Computed values

crystal & space group & case & functional & remark & activation energy of diffusion with equilibrium vacancies (Os-rich) [eV] & activation energy of diffusion with equilibrium vacancies (Al-rich) [eV] \\
\hline
AlOs & Pm$\bar{3}$m, No. 221 & Ru diffusing by the vacancy mechanism, on Al's site, paired with a vacancy of Al, rich limits set by the pure elements or spontaneous vacancies, ignoring other compounds & DFT-r2SCAN & this method missed its lab check; an upper bound; diffusion in real samples may be far faster & 6.13 & 7.01 \\